Formula	Case	Functional	Remark	Mo-Mo bond length (min) [Å]	Longest Mo–Mo bond length [Å]	Length of the Mo-C bond to the adsorbed species [Å]	Length of the Mo-Pt bond to the adsorbed species [Å]
pristine Mo(110)	surface Mo atom (bonded to 10 Mo, and to C and Pt of the adsorbate; level with the adsorbate-free surface's top heavy atom) beside intact adsorbed Pt(MeCp)Me3, adsorbed at an areal density of 0.89/nm²	r2SCAN+rVV10	partly dissociated, with a bond stretched by over 18%	2.62	3.34	2.54	2.70